Computed values

Task: estimate the r2SCAN+D3(BJ) result for GaIn5Se3S3 (space group P3m1) (+1.5% equibiaxial strain in (0001)).
Answer: wavenumber of the lowest-lying optical phonon at the Brillouin zone centre (negative if imaginary) 16.18 cm-1

Q: What does r2SCAN meta-GGA give for IrMoZrHf (space group P4mm)?
A: The density is 12.93 g/cc, the mean nearest-neighbour (NN) spacing is 2.848 angstrom, the unit-cell parameter a is 3.295 angstrom, the lattice parameter c is 6.598 angstrom and the ⟨d⟩ from the Ir site to its 8 NNs is 2.856 angstrom.

Task: estimate the PET-OMat-S (machine-learned potential) result for WGeSi (space group Cmmm).
Answer: average volume per atom 15 Å^3/atom

Q: What does HSE06 hybrid DFT give for MgAg2SnTe4 (space group I-4) (+2.4% uniaxial strain along [100], other dimensions held)?
A: The computed direct gap Eg,dir is 1.081 eV, the energy difference ΔE with respect to the unstrained lattice is 2.869 meV per atom and the uniaxial stress (tension positive) is 1.127 GPa.

Q: What does r2SCAN meta-GGA give for L10 CuAu (ε_[001] = -2.4%, uniaxial)?
A: The electronic DOS in a window of about ±0.2 eV centered on the Fermi energy is 0.288 states/eV per atom.

Q: What does DFT-LDA give for Bi2Pt2Pd (space group R-3m)?
A: The electronic DOS in a window of about ±0.2 eV centered on the Fermi energy is 0.416 states/eV per atom.

Task: estimate the HSE06 hybrid DFT result for AlInPSb (space group R3m) (in the unit cell of GaAlPSb).
Answer: computed direct gap Eg,dir 0.461 eV

Task: estimate the WC result for Sc2O2S (space group P-3m1) (+3% biaxial strain in the (0001) plane).
Answer: computed band gap 2.1 eV